## reaction Hf(N(CH3)2)3(NH2)(Cp)* → Hf(N(CH3)2)3Cp(NH)* + H* on Hf/N-terminated HfN(100)
optB88-vdW//rev-vdW-DF2 results
remark: the same calculation in rev-vdW-DF2 missed its lab check; only an estimate, as no saddle converged
forward activation barrier from the adsorbed reactant: 1.12 eV

## reaction Ru(Me-amd)2(CO)2* → Ru(CH3NC(CH3)NCH2)(Me-amd)(CO)2* + H* on Ru(0001) precovered with 15.7 Zn per nm², 1.59 nm² cell, Me-amd: N,N'-dimethylacetamidinate
optB88-vdW//rev-vdW-DF2 results
remark: the same calculation in rev-vdW-DF2 missed its lab check on clean surfaces' barriers
forward activation barrier from the adsorbed reactant: 1.35 eV
E_TS relative to the gas-phase reactant: 0.56 eV

## reaction Ni(CH2CHCH2)(Cp)* → Ni(Cp)* + CH2CHCH2* on Ni/Si-terminated NiSi(111) precovered with 2.6 Si per nm², periodic surface cell of 1.16 square nanometres
r²SCAN+rVV10//rev-vdW-DF2 results
remark: the same calculation in rev-vdW-DF2 missed its lab check on clean surfaces' barriers
forward activation barrier from the adsorbed reactant: 0.33 eV

## COH(ads) → CO(ads) + H(ads) on Ti5Si3(0001) with mixed Si/Ti termination
optB88-vdW//rev-vdW-DF2 results
remark: the same calculation in rev-vdW-DF2 missed its lab check; the program warned about an electronic state
forward activation barrier from the adsorbed reactant: 0.33 eV

## loss of one H atom from adsorbed (CH3)3CNH2 to the Rh(111) surface, leaving CH3C(CH2)(CH3)NH2* and H*, at a fluorine precoverage of 9.9 atoms per nm², periodic surface cell of 1.01 square nanometres
rev-vdW-DF2 results
remark: this method missed its lab check on clean surfaces' barriers
forward activation barrier from the adsorbed reactant: 0.58 eV
change in transition-state energy from the clean surface, with both energies relative to the gas: -1.01 eV

## splitting of CHCHCH* into C2H2* and CH* on the Ni2Al3(10-11) surface with aluminum as the outermost layer
r²SCAN+rVV10//rev-vdW-DF2 results
remark: the same calculation in rev-vdW-DF2 missed its lab check; a much lower path may exist
forward activation barrier from the adsorbed reactant: 1.53 eV

## the reaction SiClI2* → SiI2* + Cl* on Si-terminated HfSi(210) (axes b < c < a)
optB88-vdW//rev-vdW-DF2 results
remark: the same calculation in rev-vdW-DF2 missed its lab check; only an estimate, as no saddle converged
forward activation barrier from the adsorbed reactant: 0.17 eV

## decomposition of SiCH2CHCH2* into CH2CHCH2* and Si* over Co/Si-terminated CoSi2(110)
RPBE//rev-vdW-DF2 results
forward activation barrier from the adsorbed reactant: 1.08 eV